Simulation summary

baddeleyite-type HfO2, Cu interstitial defect next to a Zr dopant on a Hf site (Cu(i)–Zr(Hf)), charge +1, atom: O with 1 Cu at 1.97 Å, 2 Hf at 2.14 to 2.16 Å and 1 Zr at 2.15 Å, 2.0 Å from the defect by PBEsol ΔSCF on r²SCAN geometries (remark: such values missed their lab check) => O 1s core-level shift relative to the same site in the perfect crystal 0.61 eV, O 1s core-level shift with respect to the site-averaged pristine bulk value 0.37 eV
amorphous GaZnO_x (Ga/Zn = 1/1), O atom (neighbours Ga at 1.84 Å (which has 4 O), Zn at 1.98 Å (4 O), Zn at 2.01 Å (3 O); 2.67 Å from the defect) at an O vacancy holding two H (charge 0; as two H on metals; the missing O was bonded to 1 Ga and 2 Zn; nearest metals Ga at 1.8 Å, Zn at 2.0 Å, Zn at 2.1 Å, Zn at 2.8 Å and Zn at 3.7 Å) by HSE06 ΔSCF on r²SCAN geometries (remark: not checked against measurements; a learned potential made the glass) => O 1s core-level shift (CLS) from the mean O binding energy in the pristine film -0.20 eV